First-principles data

With rVV10, we obtain for a bismuth atom occupying a tin lattice site (BiSn) in ZrSnTe$_4$ (space group P$\bar{3}$m1, #164) (1 in every 4 substituted) a substitution energy of 0.24 eV.

Calculations on MgGeN$_2$ (space group P3m1, #156) with r2SCAN+D3(BJ) yield a bulk modulus of 148 GPa.

With rev-vdW-DF2, we obtain for the (100) face of Sc$_3$In$_2$N$_5$ (space group C2/m, #12) (thickness t = 9.3 Å) an ionization energy of 3.97 eV.

With SevenNet-0 (machine-learned potential), we obtain for the (11$\bar{2}$0) face of Ga$_3$In$_2$Sb$_5$ (space group R3m, #160) (thickness t = 8.9 Å) a surface energy of 0.32 J/m2.

With PBE, we obtain for Pb$_4$SnS$_5$ (space group R$\bar{3}$m, #166) a lattice constant a of 4.226 Å and a lattice constant c of 51.76 Å.

With PBEsol, we obtain for a (110) film of AlSb (about 13 Å thick) an electron affinity of 4.29 eV.

With PBE, we obtain for a titanium atom occupying a zirconium lattice site (TiZr) in rocksalt ZrN (space group Fm$\bar{3}$m, #225) (1 in every 16 substituted) (remark: doubtful: the k-mesh, or the interpolation on it, may be too coarse) a density of states within about 0.4 eV of the Fermi level of 0.316 states/eV per atom.

Calculations on the (110) face of ZrTiSi$_4$ (space group F222, #22) (thickness t = 4.3 Å) with PBE yield a density of states within about 0.2 eV of the Fermi level of 0.410 states/eV per atom.

With r2SCAN, we obtain for the (010) face of HfSnO$_4$ (space group Pnc2, #30) (thickness t = 4.9 Å) an ionization energy of 7.96 eV.

With LDA, we obtain for the (10$\bar{1}$0) face of MoGe (space group P6/mmm, #191) (thickness t = 15.6 Å) a density of states within about 0.2 eV of the Fermi level of 0.659 states/eV per atom.

With PBE+D3(BJ), we obtain for a silicon atom occupying an indium lattice site (SiIn) in AuInTe$_2$ (space group R3m, #160) (25% Si substitution) a density of states within about 0.4 eV of the Fermi level of 0.282 states/eV per atom.

Calculations on the (010) face of In$_2$GaSb$_2$As (space group Cm, #8) (thickness t = 6.7 Å) with r2SCAN+D4 yield a theoretical smallest direct gap of 0.933 eV.

With PET-MAD-S 1.6 (machine-learned potential), we obtain for Ge3C (space group P3m1) a volume of 17.0 Å³/atom.

With PBEsol, we obtain for the (010) face of GaAl (space group Cm, #8) (thickness t = 5.9 Å) a theoretical band gap of 0.00 eV.

Experiment gives CeO2 (Fm-3m) a formation enthalpy of -1000 kJ/mol (298 K). Calculations on ceria (CeO$_2$) (space group Fm$\bar{3}$m, #225) with MACE-MPA-0 (machine-learned potential) yield an energy of formation of -3.62 eV/atom.

With SevenNet-l3i5 (machine-learned potential), we obtain for a neutral silicon interstitial (Si$_{\mathrm{i}}$) in ZnSiN$_2$ (space group P3m1, #156) (-0.75% biaxial strain in the (0001) plane of the ordered structure, 36-atom supercell, referenced to the pure elements) a defect formation energy of 3.06 eV.

With PBEsol, we obtain for the (010) face of AlBNP (space group Cm, #8) (thickness t = 4.6 Å) a density of states within about 0.2 eV of the Fermi level of 0.298 states/eV per atom.

With PET-MAD-S 1.6 (machine-learned potential), we obtain for InGaNAs (space group R3m, #160) (remark: without LO-TO splitting) a top optical phonon of 509 cm-1.

With PET-MAD-S 1.6 (machine-learned potential), we obtain for Y$_3$BiCl$_{12}$ (space group Im$\bar{3}$m, #229) a shear modulus (Hill average) of 14.16 GPa, a Young's modulus (Hill average) of 37.80 GPa, a highest zone-centre vibration of the computed cell of 335.1 cm⁻¹ and a Poisson's ratio (Hill average) of 0.335.

Calculations on the (11-20) surface of rhombohedral BiAlO3 (space group R3c) (5.4 Å film) with HSE06@PBE yield an electron affinity of 2.43 eV.

Calculations on the (100) face of SnSi$_3$ (space group Pmma, #51) (7.9-Å-thick slab passivated with hydrogen) with RPBE yield an ionization energy of 4.61 eV.

Calculations on the (100) face of LaSbTe (space group P4/nmm, #129) (thickness t = 6.6 Å) with PBE yield a surface energy of 0.85 J/m2.

With SevenNet-l3i5 (machine-learned potential), we obtain for Al6GaBP8 (space group F-43m) an energy of formation of -0.52 eV/atom.

Calculations on CsRbPdBiAs (space group Amm2, #38) with PBE yield a density of 5.372 g/cm³, a mean distance to the nearest neighbour of 3.002 Å, a lattice constant a of 6.663 Å, a lattice constant b of 7.318 Å, a lattice constant c of 15.44 Å and a mean distance from Cs to its 2 nearest neighbours of 3.757 Å.